DFT results

Formula	Symmetry	System	Theory	Remark	Result
Cr4Al11	P-1, #2	pressurized to 4 GPa	r2SCAN	doubtful: the cells may differ in a second way, such as a distortion that only some of them made, so their differences needn't come from the stated change	DOS near EF (about ±0.4 eV) 0.403 states/eV per atom; electron spin polarization in an energy window around EF -24.20 %; highest spin moment of any atom 1.328 μ_B
simple hexagonal Si	P6/mmm	started as Cmcm	vdW-DF-cx	-	DOS near EF (about ±0.4 eV) 0.400 states/eV per atom; total energy with respect to the P6/mmm structure 2.36 meV/atom
LaMnRuP2	I-4m2, #119	-	r2SCAN	-	DOS near EF (about ±0.4 eV) 0.654 states/eV per atom
SrMn2N3	Cmcm, #63	at the lattice parameters of BaMn2N3	r2SCAN	-	DOS near EF (about ±0.4 eV) 0.529 states/eV per atom
GdSn3	P4/mmm, #123	ε_[110] = -1%, uniaxial	HSE06	-	DOS near EF (about ±0.4 eV) 0.405 states/eV per atom; highest spin moment of any atom 7.190 μ_B
C3H6N10Te3	P1	at 2 GPa	rev-vdW-DF2	-	DOS near EF (about ±0.4 eV) 0.144 states/eV per atom
Hf3Ta4N7	C2/m, #12	-	SOGGA	-	DOS near EF (about ±0.4 eV) 0.298 states/eV per atom
Mg2Si	Pnma	-	PBEsol	-	DOS near EF (about ±0.4 eV) 0.228 states/eV per atom
Ti2NbMoSe8	Cm, #8	+1.5% biaxial strain parallel to (100)	HSE06	-	DOS near EF (about ±0.4 eV) 0.172 states/eV per atom; electron spin polarization in an energy window around EF 12.47 %; highest spin moment of any atom 0.529 μ_B
Ir4Rh2NiAl7	C2/m, #12	-	r2SCAN+rVV10	-	DOS near EF (about ±0.4 eV) 0.340 states/eV per atom
PtNi3Cu2	P-3m1, #164	-	optB88-vdW	-	DOS near EF (about ±0.4 eV) 1.269 states/eV per atom; electron spin polarization in an energy window around EF -32.08 %; highest spin moment of any atom 0.422 μ_B
Nb5B6	Cmmm, #65	-0.5% biaxial strain parallel to (001)	r2SCAN	-	DOS near EF (about ±0.4 eV) 0.270 states/eV per atom; strain energy Es 1.037 meV/atom; average in-plane normal stress (+ tensile, − compressive) -2.999 GPa